Computed values

HSE06 hybrid DFT gives H on O's site in a stack of amorphous HfO2 between TiN(001) electrodes with 5.2 more O per nm² (2.6 Å from the electrode's outer plane at interface 1, at a site bonded to 1 Hf + 1 Ti, 8.6×10¹³ per cm²) (remark: one site in one model; the defect moves or rebonds away from this site) a number of Bader electrons that the electrode gains from the defect of 1.19 and a Bader charge of the H atom of 0.61 e.